Calculated properties

transition-state theory on optB88-vdW//r2SCAN+rVV10 predicts that the reaction O-H* + InMe3 → O-InMe2* + CH4 (InMe3 = trimethylindium) at a full inhibitor layer of (dimethylamino)trimethylsilane (bound by SiMe3(NMe2) + H* → SiC3H9* + C2H7N; 2.7 per nm²) on amorphous Al₂O₃ with 7.2×10¹⁴ OH/cm² (1.11 nm² cell, gas at 10 Pa) (remark: not checked against measurements; one patch of a glass that a learned potential made; the separated products may be too high; the slab has a lower form; with estimated vibrations) has an Arrhenius-form activation energy for release of the gaseous product from the surface at 250 °C of 0.27 eV and a 250 °C desorption rate constant of the gaseous product, as log10(k/s⁻¹) of 12.1.
transition-state theory on r2SCAN+rVV10 gives the reaction O-H* + Mo(MeCp)(CO)2(NO) → O-Mo(CO)2(NO)* + MeCpH (Mo(MeCp)(CO)2(NO) = dicarbonyl(methylcyclopentadienyl)(nitrosyl)molybdenum) at a full inhibitor layer of bis(dimethylamino)dimethylsilane (bound by SiMe2(NMe2)2 + H* → SiC4H12N* + C2H7N; 2.1 per nm²), less one molecule per cell, on amorphous SiO₂ with 4.1×10¹⁴ OH/cm² (1.45 nm² cell, gas at 10 Pa) (remark: not checked against measurements; one patch of a glass that a learned potential made; the reference layer relaxed to a lower form; the slab has a lower form; with estimated vibrations) an Arrhenius-form activation energy for release of the gaseous product from the surface at 250 °C of 1.11 eV, a log10 of the pre-exponential of the product desorption step in s⁻¹ at 250 °C of 17.6 and a 250 °C desorption rate constant of the gaseous product, as log10(k/s⁻¹) of 6.9.
transition-state theory on r2SCAN+rVV10 predicts that the reaction [C4H9O3P]H* + Ru(EtCp)2 → [C4H9O3P]Ru(EtCp)* + EtCpH (Ru(EtCp)2 = bis(ethylcyclopentadienyl)ruthenium) at a full inhibitor layer of butylphosphonic acid (bound by BuPO3H2 + OH* → PC4H10O3* + H2O; 3.4 per nm²), less one molecule per cell, on amorphous MoO3 with 4.1 OH per nm² (a model of molybdenum's native oxide) (1.46 nm² cell, gas at 10 Pa) (remark: not checked against measurements; may be too low, as electrons probably enter the slab's coarsely sampled conduction band; one patch of a glass that a learned potential made; the reference layer relaxed to a lower form; with estimated vibrations) has an Arrhenius-form activation energy for release of the gaseous product from the surface at 250 °C of 1.62 eV, a log10 of the pre-exponential of the product desorption step in s⁻¹ at 250 °C of 18.7 and a 250 °C desorption rate constant of the gaseous product, as log10(k/s⁻¹) of 3.0.
transition-state theory on ωB97M-V//r2SCAN+rVV10 gives the reaction [C4H9S]* + HfCl4 → Cl* + [C4H9S]HfCl3 at a full inhibitor layer of butanethiol (bound by BuSH + NH2* → C4H9S* + NH3; 3.4 per nm²), less one molecule per cell, on (NH₂ + H)/Si(100)-(2×1) (1 NH₂ and 1 H per dimer, all NH₂ on the same side of the row) (1.18 nm² cell, gas at 10 Pa) (remark: not checked against measurements; the separated products may be too high; with estimated vibrations) an Arrhenius-form activation energy for release of the gaseous product from the surface at 250 °C of 1.58 eV and a 250 °C desorption rate constant of the gaseous product, as log10(k/s⁻¹) of 5.4.
transition-state theory on rev-vdW-DF2//r2SCAN+rVV10 gives the reaction C6H5S* + H2 → PhSH + H* at a full inhibitor layer of benzenethiol (bound by PhSH → C6H5S* + ½ H2; 5.4 per nm²) on bare Cu(111) (1.48 nm² cell, gas at 10 Pa) (remark: r2SCAN+rVV10 missed its lab check on layers' densities and losses; may be too slow, as its settled product isn't used) an Arrhenius-form activation energy for release of the gaseous product from the surface at 250 °C of 0.59 eV and a 250 °C desorption rate constant of the gaseous product, as log10(k/s⁻¹) of 11.8.
transition-state theory on r2SCAN+rVV10 gives the reaction [C4H9S]* + MoO2Cl2 → Cl* + [C4H9S]MoO2Cl at a full inhibitor layer of butanethiol (bound by BuSH + F* → C4H9S* + HF; 4.2 per nm²), less one molecule per cell, on HfO₂ (amorphous, 6.7 surface F per nm²) (1.19 nm² cell, gas at 10 Pa) (remark: not checked against measurements; one patch of a glass that a learned potential made; other bonds change too; the slab has a lower form; with estimated vibrations) an Arrhenius-form activation energy for release of the gaseous product from the surface at 400 °C of 1.08 eV, a log10 of the pre-exponential of the product desorption step in s⁻¹ at 400 °C of 19.5 and a 400 °C desorption rate constant of the gaseous product, as log10(k/s⁻¹) of 11.5.
transition-state theory on r2SCAN+rVV10 predicts that the reaction O-H* + MoF6 → O-MoF5* + HF on rutile SnO₂(110), hydroxylated (terminal OH: 4.7 nm⁻², bridging OH: 4.7 nm⁻²) (1.29 nm² cell, gas at 10 Pa) (remark: not checked against measurements; other bonds change too; sensitive to the slab's thickness) has an Arrhenius-form activation energy for release of the gaseous product from the surface at 250 °C of 0.70 eV, a log10 of the pre-exponential of the product desorption step in s⁻¹ at 250 °C of 15.3 and a 250 °C desorption rate constant of the gaseous product, as log10(k/s⁻¹) of 8.5.
transition-state theory on rev-vdW-DF2//r2SCAN+rVV10 gives the reaction [C4H9S]* + MoO2Cl2 → Cl* + [C4H9S]MoO2Cl at a full inhibitor layer of butanethiol (bound by BuSH → C4H9S* + ½ H2; 5.0 per nm²), less one molecule per cell, on Mo(110) with a (2×1) array of threefold-coordinated O adatoms at a coverage of 0.5 ML (1.82 nm² cell, gas at 10 Pa) (remark: not checked against measurements; the reference layer relaxed to a lower form; the separated products may be too high; with estimated vibrations) an Arrhenius-form activation energy for release of the gaseous product from the surface at 400 °C of 1.37 eV and a 400 °C desorption rate constant of the gaseous product, as log10(k/s⁻¹) of 9.3.
transition-state theory on optB88-vdW//r2SCAN+rVV10 predicts that the reaction [C4H10O3P]H* + HfCl4 → [C4H10O3P]HfCl3* + HCl at a full inhibitor layer of butylphosphonic acid (bound by BuPO3H2 → PC4H10O3* + ½ H2; 5.7 per nm²), less one molecule per cell, on clean ruthenium (0001) surface (1.57 nm² cell, gas at 10 Pa) (remark: not checked against measurements; the reference layer relaxed to a lower form; with estimated vibrations) has an Arrhenius-form activation energy for release of the gaseous product from the surface at 250 °C of 0.35 eV and a 250 °C desorption rate constant of the gaseous product, as log10(k/s⁻¹) of 12.2.
transition-state theory on HSE06-D3(BJ)//r2SCAN+rVV10 gives the reaction O-H* + Ru(EtCp)(dmpd) → O-Ru(EtCp)* + Hdmpd (Ru(EtCp)(dmpd) = (2,4-dimethylpentadienyl)(ethylcyclopentadienyl)ruthenium) on amorphous WO₃, OH coverage 4.1 nm⁻² (native WOx model) (1.46 nm² cell, gas at 10 Pa) (remark: not checked against measurements; one patch of a glass that a learned potential made) an Arrhenius-form activation energy for release of the gaseous product from the surface at 250 °C of 1.13 eV and a 250 °C desorption rate constant of the gaseous product, as log10(k/s⁻¹) of 9.4.
transition-state theory on HSE06-D3(BJ)//r2SCAN+rVV10 gives the reaction [C8H17O3P]H* + Ru(EtCp)2 → [C8H17O3P]Ru(EtCp)* + EtCpH (Ru(EtCp)2 = bis(ethylcyclopentadienyl)ruthenium) at a full inhibitor layer of octylphosphonic acid (bound by OctPO3H2 + NH2* → PC8H18O3* + NH3; 4.3 per nm²), less one molecule per cell, on amorphous Si3N4 with 4.3 NH2 and 4.3 NH per nm² (1.16 nm² cell, gas at 10 Pa) (remark: not checked against measurements; its edge-sharing tetrahedra may be unusually reactive; one patch of a glass that a learned potential made; the reference layer relaxed to a lower form; the separated products may be too high; the slab has a lower form; with estimated vibrations) an Arrhenius-form activation energy for release of the gaseous product from the surface at 250 °C of 1.59 eV and a 250 °C desorption rate constant of the gaseous product, as log10(k/s⁻¹) of 3.3.
transition-state theory on rev-vdW-DF2//r2SCAN+rVV10 predicts that the reaction Ru(tmm)(CO)3 → Ru(tmm)(CO)2* + CO (Ru(tmm)(CO)3 = tricarbonyl(trimethylenemethane)ruthenium) at a full inhibitor layer of butylphosphonic acid (bound by BuPO3H2 → PC4H10O3* + H*; 2.8 per nm²), less one molecule per cell, on OH-terminated wz-CoO(0001), 5.7 bridge-bonded OH per nm², a model for cobalt's native oxide (1.40 nm² cell, gas at 10 Pa) (remark: not checked against measurements; a product has no bond to the surface, and might desorb; the separated products may be too high; this method nearly closes the oxide's gap; with estimated vibrations) has an Arrhenius-form activation energy for release of the gaseous product from the surface at 250 °C of 0.82 eV and a 250 °C desorption rate constant of the gaseous product, as log10(k/s⁻¹) of 7.8.